Calculated properties

amorphous indium zinc oxide with an atomic In:Zn ratio of 2:1, O atom (bonded to 3 In and 1 Zn; 3.57 Å from the defect) (the lower in shift of 2 such) at an O vacancy (charge +2; the missing O was bonded to 3 In; nearest metals In at 2.0 Å, In at 2.5 Å, In at 3.4 Å, In at 3.5 Å and In at 3.7 Å) by r²SCAN (remark: not checked against measurements; a learned potential made the glass; without the cell's charged background, about 0.2 eV higher per unit of positive charge; with the core hole its sign may differ) -> initial-state oxygen 1s core-electron binding energy minus its mean value in the film without defects -0.02 eV, ΔEB(O 1s, initial state) with respect to the same site in the defect-free cell 0.24 eV
amorphous gallium zinc oxide with an atomic Ga:Zn ratio of 2:1, O atom (bonded to 2 Ga and 1 Zn; 2.95 Å from the defect) at an O vacancy (charge 0; the missing O was bonded to 3 Ga; nearest metals Ga at 1.4 Å, Ga at 2.2 Å, Ga at 2.8 Å, Zn at 3.3 Å and Ga at 3.3 Å) by r²SCAN (remark: not checked against measurements; a learned potential made the glass; with the core hole its sign may differ) -> initial-state oxygen 1s core-electron binding energy minus its mean value in the film without defects 0.01 eV, ΔEB(O 1s, initial state) with respect to the same site in the defect-free cell -0.21 eV
amorphous indium zinc oxide with an atomic In:Zn ratio of 1:5, O atom (bonded to 4 Zn; 2.50 Å from the defect) at interstitial H (charge -1; as H on metal; nearest metals Zn at 1.7 Å, In at 1.9 Å, Zn at 2.7 Å, Zn at 2.8 Å and Zn at 3.0 Å) by r²SCAN (remark: not checked against measurements; a learned potential made the glass; usually not the lowest form at this charge; includes a lasting rearrangement of the glass; without the cell's charged background, about 0.2 eV higher per unit of positive charge; with the core hole its sign may differ) -> initial-state oxygen 1s core-electron binding energy minus its mean value in the film without defects -0.06 eV, ΔEB(O 1s, initial state) with respect to the same site in the defect-free cell -0.12 eV
amorphous oxide with a metal composition of In:Ga:Zn = 4:2:3, O atom (bonded to 2 In and 1 Zn; 2.53 Å from the defect) at an O vacancy holding two H (charge 0; as two H on metals; the missing O was bonded to 1 In, 1 Ga and 2 Zn; nearest metals Ga at 1.6 Å, Zn at 1.9 Å, In at 2.5 Å, Zn at 2.7 Å and Zn at 3.4 Å) by r²SCAN (remark: not checked against measurements; a learned potential made the glass; with the core hole its sign may differ) -> initial-state oxygen 1s core-electron binding energy minus its mean value in the film without defects -0.11 eV, ΔEB(O 1s, initial state) with respect to the same site in the defect-free cell 0.21 eV
amorphous In-Ga-Zn oxide (In:Ga:Zn = 2:1:2), O atom (bonded to 1 Ga and 2 Zn; to 1 In, 1 Ga and 2 Zn without the defect; 3.37 Å from the defect) at an O vacancy (charge 0; the missing O was bonded to 3 In and 1 Zn; nearest metals In at 1.7 Å, Zn at 1.8 Å, In at 2.1 Å, In at 2.6 Å and Zn at 3.5 Å) by r²SCAN (remark: not checked against measurements; a learned potential made the glass; with the core hole its sign may differ) -> initial-state oxygen 1s core-electron binding energy minus its mean value in the film without defects 0.34 eV, ΔEB(O 1s, initial state) with respect to the same site in the defect-free cell -0.08 eV
amorphous Ga-Zn oxide (Ga:Zn = 5:1), O atom (bonded to 3 Ga; 3.84 Å from the defect) at interstitial H (charge +1; as a hydroxyl; nearest metals Ga at 2.3 Å, Zn at 2.3 Å, Ga at 2.7 Å, Ga at 3.0 Å and Ga at 3.6 Å) by r²SCAN (remark: not checked against measurements; a learned potential made the glass; without the cell's charged background, about 0.2 eV higher per unit of positive charge; with the core hole its sign may differ) -> initial-state oxygen 1s core-electron binding energy minus its mean value in the film without defects 0.38 eV, ΔEB(O 1s, initial state) with respect to the same site in the defect-free cell -0.06 eV
amorphous oxide with a metal composition of In:Ga:Zn = 1:4:1, O atom (bonded to 2 Ga and 1 Zn; 2.66 Å from the defect) at an O vacancy holding one H (charge +1; as H on metal; the missing O was bonded to 1 In, 1 Ga and 1 Zn; nearest metals Ga at 1.9 Å, In at 2.1 Å, Zn at 2.2 Å, Ga at 3.5 Å and Zn at 3.6 Å) by r²SCAN (remark: not checked against measurements; a learned potential made the glass; without the cell's charged background, about 0.2 eV higher per unit of positive charge; with the core hole its sign may differ) -> initial-state oxygen 1s core-electron binding energy minus its mean value in the film without defects 0.21 eV, ΔEB(O 1s, initial state) with respect to the same site in the defect-free cell 0.24 eV
amorphous indium gallium oxide with an atomic In:Ga ratio of 1:5, O atom (bonded to 3 Ga; 2.47 Å from the defect) at interstitial H (charge -1; as H on metal; nearest metals Ga at 1.5 Å, Ga at 2.3 Å, Ga at 2.9 Å, Ga at 3.3 Å and In at 3.4 Å) by r²SCAN (remark: not checked against measurements; a learned potential made the glass; usually not the lowest form at this charge; without the cell's charged background, about 0.2 eV higher per unit of positive charge; with the core hole its sign may differ) -> initial-state oxygen 1s core-electron binding energy minus its mean value in the film without defects -0.33 eV, ΔEB(O 1s, initial state) with respect to the same site in the defect-free cell 0.01 eV
amorphous In-Ga oxide (In:Ga = 1:2), O atom (bonded to 3 Ga; 2.71 Å from the defect) at an O vacancy (charge 0; the missing O was bonded to 2 In and 2 Ga; nearest metals In at 1.8 Å, Ga at 2.1 Å, Ga at 2.1 Å, In at 2.6 Å and Ga at 3.3 Å) by r²SCAN (remark: not checked against measurements; a learned potential made the glass; with the core hole its sign may differ) -> initial-state oxygen 1s core-electron binding energy minus its mean value in the film without defects 0.47 eV, ΔEB(O 1s, initial state) with respect to the same site in the defect-free cell 0.28 eV
amorphous gallium zinc oxide with an atomic Ga:Zn ratio of 1:2, O atom (bonded to 1 Ga and 3 Zn; 3.30 Å from the defect) at an O vacancy with one H 2.6 Å away (charge -1; as H on metal; the missing O was bonded to 4 Zn; the metals nearest to the vacant site are Zn at 1.5 Å, Zn at 1.6 Å, Zn at 1.8 Å, Zn at 2.1 Å and Zn at 3.5 Å) by r²SCAN (remark: not checked against measurements; a learned potential made the glass; metals trap two of the electrons, and in HSE06 such forms are almost never as stable as charge +1; without the cell's charged background, about 0.2 eV higher per unit of positive charge; with the core hole its sign may differ) -> initial-state oxygen 1s core-electron binding energy minus its mean value in the film without defects 0.17 eV, ΔEB(O 1s, initial state) with respect to the same site in the defect-free cell -0.26 eV
amorphous oxide with a metal composition of In:Ga:Zn = 3:1:1, O atom (bonded to 2 In and 1 Ga; 1.84 Å from the defect) at interstitial H (charge +1; as a hydroxyl; nearest metals Zn at 2.3 Å, In at 2.6 Å, In at 2.6 Å, In at 2.6 Å and In at 3.0 Å) by r²SCAN (remark: not checked against measurements; a learned potential made the glass; the structure isn't a minimum in HSE06; includes a lasting rearrangement of the glass; without the cell's charged background, about 0.2 eV higher per unit of positive charge; with the core hole its sign may differ) -> initial-state oxygen 1s core-electron binding energy minus its mean value in the film without defects -0.07 eV, ΔEB(O 1s, initial state) with respect to the same site in the defect-free cell -0.05 eV
amorphous oxide with a metal composition of In:Ga:Zn = 5:1:3, O atom (bonded to 1 In, 1 Ga and 2 Zn; 2.59 Å from the defect) at an O vacancy with one H 3.8 Å away (charge -1; as H on metal; the missing O was bonded to 1 Ga and 2 Zn; the metals nearest to the vacant site are In at 1.6 Å, In at 1.8 Å, Zn at 1.9 Å, Zn at 3.5 Å and In at 3.6 Å) by r²SCAN (remark: not checked against measurements; a learned potential made the glass; it may ionize in a larger cell; metals trap two of the electrons, and in HSE06 such forms are almost never as stable as charge +1; without the cell's charged background, about 0.2 eV higher per unit of positive charge; with the core hole its sign may differ) -> initial-state oxygen 1s core-electron binding energy minus its mean value in the film without defects -0.14 eV, ΔEB(O 1s, initial state) with respect to the same site in the defect-free cell -0.06 eV
amorphous indium zinc oxide with an atomic In:Zn ratio of 1:3, O atom (bonded to 2 In and 2 Zn; 3.47 Å from the defect) at an O vacancy holding one H (charge -1; as H on metal; the missing O was bonded to 3 In and 1 Zn; nearest metals In at 1.6 Å, In at 2.0 Å, Zn at 2.3 Å, In at 2.7 Å and In at 3.6 Å) by r²SCAN (remark: not checked against measurements; a learned potential made the glass; it may ionize in a larger cell; metals trap two of the electrons, and in HSE06 such forms are almost never as stable as charge +1; without the cell's charged background, about 0.2 eV higher per unit of positive charge; with the core hole its sign may differ) -> initial-state oxygen 1s core-electron binding energy minus its mean value in the film without defects -0.43 eV, ΔEB(O 1s, initial state) with respect to the same site in the defect-free cell -0.27 eV
amorphous oxide with a metal composition of In:Ga:Zn = 1:2:1, O atom (bonded to 1 In, 1 Ga and 1 Zn; 3.55 Å from the defect) at an O vacancy holding two H (charge +2; as one H on metal and a hydroxyl; the missing O was bonded to 2 Ga and 1 Zn; nearest metals Ga at 1.6 Å, Zn at 2.7 Å, Ga at 2.8 Å, Ga at 2.8 Å and Ga at 3.1 Å) by r²SCAN (remark: not checked against measurements; a learned potential made the glass; without the cell's charged background, about 0.2 eV higher per unit of positive charge; with the core hole its sign may differ) -> initial-state oxygen 1s core-electron binding energy minus its mean value in the film without defects -0.21 eV, ΔEB(O 1s, initial state) with respect to the same site in the defect-free cell 0.23 eV
amorphous oxide with a metal composition of In:Ga:Zn = 2:1:3, O atom (bonded to 1 In and 2 Zn; 2.90 Å from the defect) at an O vacancy (charge +2; the missing O was bonded to 3 In and 1 Zn; nearest metals Zn at 2.1 Å, In at 2.2 Å, In at 2.4 Å, In at 2.6 Å and In at 3.5 Å) by r²SCAN (remark: not checked against measurements; a learned potential made the glass; includes a lasting rearrangement of the glass; without the cell's charged background, about 0.2 eV higher per unit of positive charge; with the core hole its sign may differ) -> initial-state oxygen 1s core-electron binding energy minus its mean value in the film without defects 0.04 eV, ΔEB(O 1s, initial state) with respect to the same site in the defect-free cell 0.41 eV
amorphous indium zinc oxide with an atomic In:Zn ratio of 5:1, O atom (bonded to 3 In and 1 Zn; 3.12 Å from the defect) at an O vacancy holding one H (charge +1; as H on metal; the missing O was bonded to 4 In; nearest metals In at 2.0 Å, In at 2.4 Å, In at 2.5 Å, In at 2.7 Å and Zn at 3.1 Å) by r²SCAN (remark: not checked against measurements; a learned potential made the glass; without the cell's charged background, about 0.2 eV higher per unit of positive charge; with the core hole its sign may differ) -> initial-state oxygen 1s core-electron binding energy minus its mean value in the film without defects 0.30 eV, ΔEB(O 1s, initial state) with respect to the same site in the defect-free cell 0.14 eV